Computed values

* an isolated pair of neutral Tc and Os atoms, lowest electronic state found, positive if the Os end is positive: scalar-relativistic r2SCAN μ(R = 1.4 Å) -0.42 D, μ(R = 1.5 Å) -0.23 D, μ(R = 1.6 Å) -0.12 D, μ(R = 1.8 Å) -0.27 D, μ(R = 2 Å) -0.95 D
* AlH₃I adsorbate on γ-phase TiAl(110) with Al termination: rev-vdW-DF2 (remark: a bond is so stretched that an adsorbate may be little more than its pieces) shortest Al–Ti bond length between adsorbate and surface 2.74 Å, minimum Al-Al bond length between adsorbate and surface 2.77 Å, shortest H–Al bond length between adsorbate and surface 1.77 Å, shortest H–Ti bond length between adsorbate and surface 1.85 Å, Al–H bond distance in the adsorbate 1.78 Å, Al–I bond distance in the adsorbate 2.54 Å
* a-GaZnO (Ga:Zn = 1:5), Ga atom (neighbours O at 1.83, 1.83, 1.99 and 2.21 Å; H at 1.60 Å; nearest metal Zn at 2.91 Å; 1.6 Å from the defect) at an O vacancy holding one H (charge -1; as H on metal; the missing O was bonded to 2 Ga and 1 Zn; nearest metals Ga at 1.7 Å, Zn at 1.8 Å, Ga at 2.5 Å, Zn at 3.1 Å and Zn at 3.3 Å): r²SCAN (remark: not checked against measurements; a learned potential made the glass; metals trap two of the electrons, and in HSE06 such forms are almost never as stable as charge +1; without the cell's charged background, about 0.2 eV higher per unit of positive charge; with the core hole its sign may differ) initial-state Ga 1s binding energy relative to the average for gallium in the defect-free film -0.03 eV, initial-state contribution to the Ga 1s binding energy shift, referenced to the same atom with no defect present -0.03 eV
* elementary step Si₃H₈* → SiH₃SiHSiH₃* + H* on the Ni-terminated (100) surface of δ-Ni₂Si (axes b < a < c): RPBE//rev-vdW-DF2 (remark: the barrier may be too low, as DFT didn't follow the whole path; it probably has a faster way to split) Ea,app (from the gas-phase reactant) -1.93 eV
* diamond cubic Si [Fd3̄m], (Pt_Si–Fᵢ) defect complex, charge +1, Cs but nearly C3v symmetry: RPBE at r2SCAN's lattice (remark: further local modes may be missing) defect bond length d_F-Si from a single-k-point calculation in the 64-site supercell 1.645 Å
* RhCl3 adsorbed on Si-terminated MnP-type RhSi(011) (axes b < a < c) precovered with 3.8 N(CH3)2 per nm², 1.58 nm² cell: optB88-vdW//rev-vdW-DF2 (remark: the same calculation in rev-vdW-DF2 missed its lab check on clean surfaces; the layer rearranges into a higher form than its reference, and a lower one may exist; an adsorbed state may be short-lived; it may split as it lands) E_ads (negative if bound) -4.52 eV, change in adsorption energy relative to the clean surface (positive = weaker binding) 0.32 eV
* gas-phase dissociative attachment (e + Al(CF₃)Cl → CF₃ + AlCl⁻): B2GP-PLYP-D3(BJ)//ωB97X-D3(BJ) (remark: not checked against measurements) 0 K thermochemical threshold energy 1.16 eV
* c-BN, Hᵢ, charge -1, no free-carrier scattering: HSE06 (partly with r2SCAN force constants) + T-matrix and Boltzmann transport (remark: the same calculation in r2SCAN missed its lab check on dopants that give free carriers; the defect's scattering is probably a little low) concentration of defects at which the phonon thermal conductivity at 300 K falls by 10% 6.7e+18 cm^-3, concentration of defects at which the phonon thermal conductivity at 300 K falls by 50% 1.1e+20 cm^-3
* bond scission of adsorbed CH₃O that gives CH₃* and O* on tungsten (110): rev-vdW-DF2 (remark: not checked against measurements) reaction energy at infinite separation of the adsorbed species -1.65 eV
* bare Rh(111), N atom (bonded to 2 C, and to Rh of the surface) of intact adsorbed pyridine, coverage 1.01 per nm²: r2SCAN ΔSCF on r2SCAN+rVV10 geometries (remark: not checked against measurements) core-level N 1s binding-energy shift (relative to N bonded to 2 C in gaseous pyridine, after adding the adsorbate-free surface's work function) -1.70 eV, initial-state part of the N 1s shift (relative to N bonded to 2 C in gaseous pyridine, after adding the adsorbate-free surface's work function) 1.69 eV, final-state (screening) part of the N 1s shift (relative to N bonded to 2 C in gaseous pyridine, after adding the adsorbate-free surface's work function) -3.39 eV
* monoclinic ZrO2 [P21/c], Si on Zr's site, in its lowest form at each charge: DD-r2SCAN (remark: not checked against measurements) lowest eigenvalue of the elastic dipole tensor in charge state 0 (positive for lattice expansion) -5.7 eV, middle principal value of the elastic dipole tensor Pij at q = 0 (positive = expands the crystal) 0.5 eV, largest principal value of the elastic dipole tensor in charge state 0 (positive for lattice expansion) 10.5 eV
* Ru(0001), with a quarter layer of O in hcp hollows (2×2), surface Ru atom (bonded to H, O and 9 Ru; 1.1 Å below the adsorbate-free surface's top heavy atom) beside the adsorbed product of the step H2O → OH* + H* (H2O dissociates at a bond to H), coverage 0.99 per nm²: RPBE ΔSCF on r2SCAN+rVV10 geometries (remark: the product may have lower forms) ruthenium 3d5/2 electron binding energy below the Fermi level after calibration against a single experimental peak 280.04 eV, Ru 3d5/2 binding energy shift relative to the substrate peak 0.05 eV
* clean Mo(110) surface, reaction Ti(NMe2)4 → C8H23N4Ti* + H* (by C-H scission; Ti(NMe2)4 = tetrakis(dimethylamido)titanium), 1.12 nm² cell, gas at 10 Pa: transition-state theory on r2SCAN+rVV10 (remark: this method missed its lab check on sticking probabilities) Arrhenius activation energy at 250 °C, relative to the adsorbed state 0.33 eV, log10 of the pre-exponential factor for the reaction from the adsorbed state in s⁻¹ at 250 °C 13.1, decadic logarithm of the rate coefficient in s⁻¹ for reaction out of the adsorbed state at 250 °C 10.0, base-10 logarithm of the reverse rate coefficient in s⁻¹ at 250 °C -0.6, base-10 logarithm of the reactive sticking coefficient, 250 °C 0.0
* gaseous Ru(Me-amd)⁻, quintet, anion of: (N,N'-dimethylacetamidinato)ruthenium: ωB97M-V//ωB97X-D3(BJ) (remark: the singlet is spin-contaminated, so the true gap may differ much) singlet energy relative to the quintet (without ZPE) 0.42 eV
* Mg + Br system (two neutral atoms in free space), lowest electronic state found, relative to the separate atoms: scalar-relativistic CCSD(T) (remark: not checked against measurements) interaction potential at an internuclear distance of 0.2 Å 8043.1 eV, interaction potential at an internuclear distance of 0.25 Å 5050.4 eV, interaction potential at an internuclear distance of 0.3 Å 3305.0 eV, interaction potential at an internuclear distance of 0.35 Å 2243.4 eV, interaction potential at an internuclear distance of 0.4 Å 1581.0 eV, interaction potential at an internuclear distance of 0.45 Å 1154.9 eV
* α-cristobalite SiO₂(101) with 4.9 Q³ silanols/nm², C atom (in C9H17HfN2; bonded to 3 H and N; one of 4 alike) of the adsorbed product of the step O-H* + HfCp(NMe2)3 → O-Hf(C5H5)(NMe2)2* + HNMe2, coverage 0.61 per nm²: HSE06 ΔSCF on r2SCAN+rVV10 geometries (remark: not checked against measurements; the product may have lower forms) C 1s binding energy shift vs. C bound to 3 H and N in HfCp(NMe2)3 vapor 0.36 eV
* Sn-doped GaAs (F-43m, 3.4×10²⁰ cm⁻³, 1.56% of Ga sites substituted), periodic array of neutral dopants, at the undoped r2SCAN lattice, no spin-orbit coupling: LAK on r2SCAN geometries (remark: the same calculation in HSE06 missed its lab check) computed doping-induced change in the separation of the host-like conduction and valence band edges -0.035 eV
* beta-Ga₂O₃, Oᵢ, charge -2, atom: O with 4 Ga at 2.03 to 2.10 Å and 3 O at 2.38 to 2.41 Å, part of the defect: r²SCAN net Bader charge on O in the ground state -1.34 e
* the aqueous cleavage of the Y-O bond of YCl2(H2O)-OY(OH)2(H2O) (a cluster model of Y2O3) by H2O2 (keeping its O-O bond), 3 further explicit waters, etchant at 1 mol/L, a path on which the metal first binds the new group: ωB97M-V/SMD//B3LYP-D4 (remark: this method missed its lab check; the metal has fewer neighbors than in many solids, so may react far more easily than its film; the metal may hold too few waters; ωB97M-V's barriers on metals are below measured ones; forms with a further bridge, which can be much lower, were left out) effective activation Gibbs energy at 25 °C (maximum rise above the lowest preceding minimum, reactants included) 42.7 kJ mol⁻¹, base-10 logarithm of the per-bond Eyring rate in s⁻¹ at 25 °C and an etchant concentration of 1 mol L⁻¹ 5.3
* an N vacancy in a stack of amorphous ZrO2 between TiN(001) electrodes with 5.2 more O per nm², in the electrode's outer plane at interface 1, at a site bonded to 5 Ti, 8.6×10¹³ per cm²: r²SCAN (remark: one site in one model; the defect moves or rebonds away from this site; includes another atom's leaving its site) nearest Ti-Ti distance spanning the vacancy 3.07 Å
* a-HfO₂/a-InGa₃Zn₂O₈ interface with a nearby oxygen vacancy, 0.2 Å into the amorphous HfO2 from interface 1, total charge 0, reaction: the O vacancy + H2 → 2 H on its cations: HSE06 + transition-state theory with a kT/h prefactor (remark: one path at one site in one model; may include a change elsewhere in the stack; the products have a lower arrangement; not checked against measurements) log10 of the ZPE-corrected reverse rate constant in s⁻¹ at 125 °C 2.4, log10 of the ZPE-corrected reverse rate constant in s⁻¹ at 400 °C 6.9
* amorphous InGaZnO4 (cooled at 3 K/ps), O atom (neighbours Zn at 2.14 Å (which has 4 O), In at 2.28 Å (6 O), In at 2.30 Å (6 O), In at 2.33 Å (6 O), In at 2.42 Å (6 O)), defect-free, quenched sample 4: r2SCAN ΔSCF (remark: not checked against measurements; a learned potential made the glass) O 1s binding energy relative to the average for oxygen in the defect-free film -0.36 eV
* decomposition of adsorbed Al(acac)I into adsorbed AlI and adsorbed acetylacetonate on NiAl(110) with Al/Ni termination, acac: acetylacetonate: rev-vdW-DF2 r(Al···O) of the scissile bond in the transition structure 2.52 Å, magnitude of the imaginary frequency at the transition state in the rigid-slab approximation 75 cm-1, net Bader charge of the adsorbate at the transition state -0.44 e, zero-point vibrational energy correction to the forward reaction barrier -0.04 eV
* Au(C₃H₄N₂)(H₂O)₃³⁺ (aq), square planar, singlet, ligand bound by 1 ring N, protonated at ring N; ligand, in any protonation state: imidazole: B3LYP-D4/C-PCM with no outer waters bond distance between the gold centre and the N donor in the ligand ring 1.975 Å, shortest Au–O(aqua) bond length 2.013 Å, greatest gold–oxygen bond length to an aqua ligand 2.052 Å